* non-crystalline In–Ga–Zn oxide with [In]:[Ga]:[Zn] = 2:1:3, O vacancy holding one H (charge 0; as H on metal; the missing O was bonded to 2 In, 1 Ga and 1 Zn; nearest metals Zn at 2.1 Å, In at 2.2 Å, In at 2.2 Å, Ga at 2.2 Å and Zn at 3.4 Å): r2SCAN (remark: not checked against measurements; a learned potential made the glass; this form is never the stable one in HSE06) standard deviation σ of the entire In, Ga and H hyperfine pattern in ESR 141.8 mT, standard deviation of the full EPR spectrum due to In, Ga and H hyperfine splittings excluding the largest-contributing nucleus 39.1 mT, spin participation number divided by the number of atoms in the cell (N ≈ 160) 0.060
* 4H-silicon carbide [P6_3mc], substitutional Fe on the Si site, 4H structure, defect on Si_h with net charge -1 and 5 unpaired electrons, carrier scattering not included, mean over crystal directions: HSE06 (partly with r2SCAN force constants) + T-matrix and Boltzmann transport (remark: the same calculation in r2SCAN missed its lab check on dopants that give free carriers; the defect's scattering is probably a little low; leaves out scattering by the defect's spin or reorientation) lattice thermal conductivity κL (300 K, 1e17 defects/cm³) 470 W/m-K, lattice thermal conductivity at 300 K for a defect concentration of 1 × 10¹⁸ cm⁻³ 460 W/m-K, κL at 300 K with 1 × 10¹⁹ defects/cm³ 396 W/m-K, lattice heat conductivity for 1 × 10²⁰ defects per cubic centimetre at 300 K 242 W/m-K, lattice thermal conductivity κL (300 K, 1e21 defects/cm³) 112 W/m-K
* adsorbed SiCl2F2 on Ni/Si-terminated NiSi(111): RPBE//rev-vdW-DF2 (remark: the same calculation in rev-vdW-DF2 missed its lab check) adsorbate binding energy (negative = attractive) 0.18 eV, ΔE_form (ref. HF(g), SiH4(g), HCl(g), H2(g)) -3.50 eV
* electron-induced fragmentation of gas-phase SiO into O⁺, a neutral silicon atom and 2 outgoing electrons: ωB97M-V//ωB97X-D3(BJ) (remark: not checked against measurements; unsure, as CCSD(T) disagrees) reaction threshold energy from thermochemistry at 0 K 22.04 eV
* amorphous In-Ga-Zn oxide (In:Ga:Zn = 3:2:1), O vacancy (charge +1; the missing O was bonded to 1 In and 2 Ga; nearest metals In at 2.1 Å, Ga at 2.2 Å, Ga at 2.4 Å, Ga at 3.2 Å and In at 3.8 Å): r2SCAN (remark: not checked against measurements; a learned potential made the glass; this form is never the stable one in HSE06) standard deviation σ of the entire In, Ga and H hyperfine pattern in ESR 126.4 mT, standard deviation of the full EPR spectrum due to In, Ga and H hyperfine splittings excluding the largest-contributing nucleus 15.2 mT, spin participation number divided by the number of atoms in the cell (N ≈ 170) 0.023
* tetragonal polymorph of HfO2 (P42/nmc) with cerium replacing 6.25% of the host cations, film constrained in plane to the (111) net of the polar phase, biaxially strained by +1%, own lowest-energy orientation, alloy modeled by one Hf30Ce2O64 SQS: r2SCAN+rVV10 (remark: the tetragonal cell is distorted, and is tetragonal only on average; the atoms moved further after the cell was relaxed, which leaves some stress) volumetric mass density 10.216 g cm⁻³, effective polar-mode frequency 204 cm⁻¹
* W_2 on α-Al2O3(0001) with 15.3 μ-OH per nm² (hydroxylated surface), minimum-energy surface-parallel geometry: r2SCAN+rVV10 (remark: the flat form isn't level) minimum W–W distance within the cluster 2.12 angstrom, d_min to surface O 2.22 angstrom, cluster charge by Bader (QTAIM) partitioning 0.07 e, ms of the cluster (Hirshfeld, net) 0.1 Bohr magnetons, metal–support adhesion energy of the whole cluster, with the free cluster held in its adsorbed shape (positive if bound) 1.57 eV
* gas-phase insertion reaction of SiF2 with NbF5 giving Nb(SiF3)F4: collision theory for hard spheres 5 Å across (remark: not checked against measurements; no saddle was found, and the real rate may be far lower; may be far slower at low pressure) decadic logarithm of an upper limit on the reaction rate constant in cm³ per molecule per second at 100 °C in the high-pressure limit -9.5, decadic logarithm of an upper limit on the reaction rate constant in cm³ per molecule per second at 200 °C in the high-pressure limit -9.4, decadic logarithm of an upper limit on the reaction rate constant in cm³ per molecule per second at 300 °C in the high-pressure limit -9.4, decadic logarithm of an upper limit on the reaction rate constant in cm³ per molecule per second at 400 °C in the high-pressure limit -9.4
* gas-phase reaction Rh(EtCp)(chd) → Rh(EtCp) + chd, chd: 1,3-cyclohexadiene: a collision-limit estimate on ωB97M(2)//PBE0-D3(BJ) (remark: not checked against measurements) common logarithm of an upper bound on the high-pressure-limit rate constant in s⁻¹ at 200 °C -20.4, common logarithm of an upper bound on the high-pressure-limit rate constant in s⁻¹ at 300 °C -13.1, common logarithm of an upper bound on the high-pressure-limit rate constant in s⁻¹ at 400 °C -8.0
* a free-standing (112) film of 8 cation layers cut from tetragonal (P42/nmc) ZrO2, indexed on a 3.6 × 3.6 × 5.2 Å cell, with 4 H2O taken up on each face per 37 Å² cell: r2SCAN+rVV10 (remark: not checked against measurements; it may have no barrier to the lower form; only metastable) average bond distance in metal layer 1 counting inward from the surface (mean of top and bottom) 2.184 angstrom, average bond distance in metal layer 2 counting inward from the surface (mean of top and bottom) 2.119 angstrom, average bond distance in metal layer 3 counting inward from the surface (mean of top and bottom) 2.153 angstrom, average bond distance in metal layer 4 counting inward from the surface (mean of top and bottom) 2.149 angstrom
* tetragonal Os2Al3 [I4/mmm], off-stoichiometric, +0.2 at.% Os: r2SCAN + transition-state theory with r2SCAN vibrations (remark: this method missed its lab check on diffusion in compounds; uses lower magnetic states in which it wasn't relaxed; a lower path may exist) Ea of the formula-unit net-transport diffusivity (not tracer) at 300 °C, ⊥ c 3.04 eV, log10 D of whole formula units (D in cm²/s, net transport, not tracer) at 100 °C, perpendicular to the c axis -44.6, log10 D of whole formula units (D in cm²/s, net transport, not tracer) at 300 °C, perpendicular to the c axis -30.3, log10 D of whole formula units (D in cm²/s, net transport, not tracer) at 400 °C, perpendicular to the c axis -26.4, frequency factor for net diffusion of entire formula units perpendicular to the c axis (not tracer diffusion) 0.0003 cm²/s, activation volume of the effective mass-transport diffusion coefficient of complete formula units, non-tracer, ⊥ c 0.49 atomic volumes
* clean (111) surface of copper, C atom (bonded to 3 H and C) of intact adsorbed BuNH2, coverage 1.14 × 10¹⁴ cm⁻²: RPBE ΔSCF on r2SCAN+rVV10 geometries (remark: its lab check passed, but had no case like this; the hole is probably overscreened in this small cell) binding energy of the C 1s photoemission line (zero at the Fermi level, calibrated using one measured line) 285.00 eV